Calculated properties

| formula | symmetry | system | method | theoretical electronic band gap [eV] |
|---|---|---|---|---|
| C$_4$H$_6$O$_2$ | P2$_1$/c, No. 14 | - | RS-DDH | 9.3 |
| SiSn | P3m1, No. 156 | -2.25% equibiaxial strain in (0001) | HSE06 | 0.9 |
| Ba$_2$Au$_2$STeF$_2$ | P4mm, No. 99 | - | MN15 | 2.8 |
| RhCu$_7$ | Fm$\bar{3}$m, No. 225 | (001) in-plane biaxial strain of +2%, no out-of-plane cell relaxation | PBEsol | 0.0 |
| AgC$_6$F$_5$ | Cmcm, No. 63 | under +2.25% shear between [001] and [100] | PBE0 | 4.9 |
| Hg$_3$ZrSe$_2$Br$_6$ | P2$_1$/c, No. 14 | - | MS1 | 2.3 |
| Ta$_2$Si$_5$C$_7$ | R3m, No. 160 | - | r2SCAN | 0.0 |
| YRhH$_6$ | R$\bar{3}$m, No. 166 | uniaxial strain ε = -1% along [0001] | TASK | 1.8 |
| Nb5MnRh4 | P4/mmm | - | HSE06 | 0.0 |
| Ca$_5$P$_8$ | C2/m, No. 12 | -1% equibiaxial strain in (001) | DSH | 1.9 |
| Pb$_2$CdZnSe$_4$ | Pm, No. 6 | at 0.5 GPa | HSE06 | 1.8 |
| C$_6$F$_{15}$P | R$\bar{3}$, No. 148 | at 6 GPa | r²SCANh | 5.9 |
| La$_3$TeO$_3$ | R$\bar{3}$, No. 148 | - | PBEsol | 0.0 |
| Al$_4$GaN$_5$ | I$\bar{4}$m2, No. 119 | - | OFR2 | 3.3 |
| Ge$_2$Te$_3$ | P$\bar{3}$1m, No. 162 | +1.5% [0001] uniaxial strain, lateral dimensions fixed | TASK | 0.0 |
| Ga5P4Sb | R3m | on the lattice of Al5P4Sb | r2SCAN | 0.2 |